First-principles data

GFN1-xTB (tight binding) predicts that Ge3Sn in P-3m1 (+1.6% biaxial strain in the (0001) plane, other dimensions held) (remark: without LO-TO splitting) has a highest Γ-point phonon frequency of 230 1/cm. r²SCAN+D3(BJ) gives a 2D sheet of BiScSe2Te (remark: doubtful) an ionization energy of 5.07 eV. PBE predicts that Ga3Ni8Re4Ge in R-3m, rhombohedral has a maximum spin magnetic moment on a single atom of 0.010 Bohr magnetons. PBEsol predicts that scandium aluminate (ScAlO3) in R-3c, rhombohedral (at a pressure of 5 GPa) has a lattice parameter a of 5.087 Å, a unit-cell edge length c of 12.29 Å, a mass per unit volume of 4.338 g/cm3, an average nearest-neighbour interatomic distance of 1.896 Å, a shortest center-to-vertex distance in the Sc coordination polyhedron of 2.015 Å and a longest Sc bond length in the first coordination shell of 2.015 Å. In experiments on ScAlO3 (perovskite, Pnma) at ambient pressure, the density is 4.28 g/cm³. PET-MAD-S 1.6 (machine-learned potential) gives InScAl2N4 in Pm a frequency of the lowest Γ-point optical mode (negative values denote imaginary frequencies) of 127.9 1/cm. PBE predicts that cubic BaTiO3 in Pm-3m (+1% uniaxial strain along [001]) has a mass per unit volume of 5.901 g/cm3, an average nearest-neighbour interatomic distance of 2.180 Å, a shortest center-to-vertex distance in the O coordination polyhedron of 2.008 Å, a longest O bond length in the first coordination shell of 2.034 Å and an average transverse strain of -0.255 %. Experiment gives unstrained BaTiO3 (cubic perovskite, Pm-3m) a density of 6 g/cm³. PET-OMAD-S (machine-learned potential) gives Sn5STe4 in I4/mmm (+1.5% uniaxial strain along [001]) a volume of 30.0 Å3/atom. AM05 gives ordered Zr0.5Ti0.5Si2 in F222, orthorhombic (under +3.38% shear between [010] and [100]) a DOS within ~0.2 eV of E_F of 0.356 states/eV per atom, an E_strained − E_unstrained of 5.853 meV atom⁻¹ and a τ of 3.620 GPa.